Calculated properties

Task: estimate the r2SCAN+rVV10//rev-vdW-DF2 result for the reaction Ru(C2H5)Cp(CO)2* → Ru(C2H4)Cp(CO)2* + H* on Ru(10-15) (remark: this method puts whole depositions too far uphill).
Answer: ΔE_rxn (species adsorbed separately) -1.81 eV

Q: What does r2SCAN+rVV10//rev-vdW-DF2 give for CH₂CHC(O)CHCHC* → CH₂CHC(O)CHCC* + H* on Rh(211) (remark: not checked against measurements; the slab's lower magnetic state isn't used)?
A: The ΔE_rxn (species adsorbed separately) is -0.03 eV.

Task: estimate the optB88-vdW//rev-vdW-DF2 result for CCN* → C2* + N* on Al/Rh-terminated RhAl(110) (remark: not checked against measurements).
Answer: ΔE_rxn (species adsorbed separately) -0.10 eV

Q: What does r2SCAN+rVV10 give for the reaction N-H* + Ru(tmm)(CO)3 → N-Ru(CO)3(tmm·H)* (Ru(tmm)(CO)3 = tricarbonyl(trimethylenemethane)ruthenium) at a full inhibitor layer of dichlorodimethylsilane (bound by SiMe2Cl2 + H* → SiC2H6Cl* + HCl; 2.6 per nm²) on amorphous Si₃N₄ with 4.3×10¹⁴ cm⁻² NH₂ and 4.3×10¹⁴ cm⁻² NH (lateral cell area: 1.16 nm²) (remark: not checked against measurements; its edge-sharing tetrahedra may be unusually reactive; one patch of a glass that a learned potential made; the slab has a lower form)?
A: The reaction energy with the products still adsorbed, referenced to the separated reactants is 2.05 eV.

Q: What does optB88-vdW//rev-vdW-DF2 give for the reaction of adsorbed SiN(CH₃)₂ with adsorbed H to give adsorbed HN(CH₃)₂ and adsorbed Si on the Si-terminated (111) surface of CoSi₂ (remark: not checked against measurements)?
A: The ΔE_rxn (species adsorbed separately) is 0.05 eV.

Q: What does ωB97M-V//r2SCAN+rVV10 give for the reaction AsH3 → AsH2* + H* (with the H going to the surface's O, opening one of the surface's Si-O bonds) on dried amorphous SiO2, with strained, exposed Si and 1.4 free OH per nm² (1.45 nm² cell) (remark: not checked against measurements; one patch of a glass that a learned potential made; the slab has a lower form)?
A: The reaction energy with the products still adsorbed, referenced to the separated reactants is -1.23 eV.

Q: What does rev-vdW-DF2 give for BHI* → BH* + I* on Mo(110) (remark: not checked against measurements)?
A: The ΔE_rxn (species adsorbed separately) is -1.03 eV.

Task: estimate the HSE06-D3(BJ)//r2SCAN+rVV10 result for the reaction MoCl5 → MoCl4* + Cl* at a full inhibitor layer of phenol (bound by phenol + OH* → C6H5O* + H2O; 3.6 per nm²), less one molecule per cell, on amorphous Al₂O₃ with 7.2 OH/nm² (lateral cell area: 1.11 nm²) (remark: not checked against measurements; one patch of a glass that a learned potential made; the slab has a lower form).
Answer: reaction energy with the products still adsorbed, referenced to the separated reactants -0.65 eV

Q: What does rev-vdW-DF2 on r2SCAN+rVV10 geometries give for the reaction Si-O + H2 → Si-H + H-O of one molecule with one Si-O bond in Si₂₂C₂₂O₃₃H₆₆ supercell representing low-k OSG (SiCOH) with one terminal methyl per Si (scissile bond of 1.63 Å chosen to give a low-energy transition structure, attacked Si center bearing 3 O and 1 C, departing O 2-fold coordinated by Si with a bond angle of 132°) (remark: the same calculation in r2SCAN+rVV10 missed its lab check on reaction energies; the glass is a bond-switching model)?
A: The overall reaction energy from the free gas molecule and guest-free glass to the product (negative if downhill) is 1.22 eV.

Q: What does rev-vdW-DF2 on r2SCAN+rVV10 geometries give for the reaction Si-O + H2O → Si-OH + H-O of one molecule with one Si-O bond in amorphous Al2SiO5 (lowest found in a search over such bonds) (remark: the same calculation in r2SCAN+rVV10 missed its lab check on reaction energies; a learned potential made the glass; the search is unsure in glasses with a metal)?
A: The overall reaction energy from the free gas molecule and guest-free glass to the product (negative if downhill) is -0.83 eV.

Task: estimate the rev-vdW-DF2//r2SCAN+rVV10 result for the reaction GeH2(g) → GeH2* (addition to dangling bonds; the Ge atom bridges the two sites) at two neighbouring rebonded atoms at a step's foot (bare Si and bare Si) on clean Si(001)-2×1 with rebonded SB steps (4.73 nm² cell) (remark: not checked against measurements; a structure isn't fully relaxed; its electronic state is in doubt; the steps were kept buckled, though a level form with spins is lower in some methods).
Answer: energy of the product relative to the separated reactants -3.00 eV

Task: estimate the r2SCAN+rVV10//rev-vdW-DF2 result for SiHCl₂(a) → SiCl₂(a) + H(a) on the Si-terminated (112) face of the tetragonal polymorph of MoSi₂ (remark: not checked against measurements).
Answer: ΔE_rxn (species adsorbed separately) -0.31 eV